Fe7Si (100) surface in I4/mmm, no. 139, 9.8-Å-thick slab
functional: HISS
remark: doubtful: it includes the strain energy of another functional's geometry
E_surf: 1.9 J/m2

Ga4N3P (11-20) surface in R3m, no. 160, 5.0-Å-thick slab
functional: BEEF-vdW
remark: doubtful: it includes the strain energy of another functional's geometry
E_surf: 1.0 J/m2

In6Mg5Sr (010) surface in Cmmm, no. 65, 14.2-Å-thick slab
functional: DFT (PBEsol)
E_surf: 0.7 J/m2

Ca2ScPd3 in P4/mmm, (110) surface, 9.5 Å film
functional: BEEF-vdW
remark: doubtful: it includes the strain energy of another functional's geometry
E_surf: 0.8 J/m2